First-principles data

Ni5Zn2Si(001) surface in I4/mmm, no spin by r²SCAN → specific surface energy 1.97 J m-2
CaTiSe2 in R-3m by r²SCAN → average volume per atom 22.4 Å³/atom
Ca2CuZn2P3 in P63/mmc by r²SCAN → magnetic moment 0.00 μB/atom
CePd2Ge2 in I4/mmm by r²SCAN → magnetic moment 0.00 μB/atom
Lu2Au2Sn(210) surface in P4/mbm by r²SCAN → specific surface energy 1.22 J m-2
Sr3(BO3)As in P63/mmc by evGW0 → calculated band-gap energy 3.59 eV
CaLaMgTaO6 in Pc by r²SCAN → average volume per atom 12.3 Å³/atom
Zn4Se3S in R3m, Al_i center by r²SCAN, against HSE06's band edges → defect donor level below the conduction band edge 0.52 eV, acceptor level position above Ev 2.40 eV, depth of the defect's deepest level from the nearer band edge 1.01 eV
Pd3Au13(11-5) surface in C2/m by r²SCAN → specific surface energy 1.01 J m-2
ZnBeGe2N4 in I-4, W on Ge's site by the study of a defect (r²SCAN, against HSE06's band edges) → ΔEf of the defect at midgap under optimal growth conditions for its formation 1.86 eV, ΔHf of the defect at EF = E_VBM + Eg/2 on its energetically preferred site, in its most favorable growth limit 1.85 eV
Tl24CaZn7Cl40(110) surface in I-4m2 by r²SCAN → specific surface energy 0.15 J m-2
Ba8Sr7CaBi8In8O48 in P1 by B3LYP → high-frequency relative permittivity 4.77